MgCu6In (P-6m2) was studied in PET-OMAD-S (machine-learned potential), where its bulk modulus equals 114 GPa.

Within WC, RbAu3Te2 (P-3m1) (remark: doubtful: it relaxed to a cell whose proportions differ from the given one's by over 8%) is found to have a bulk modulus of 20 GPa.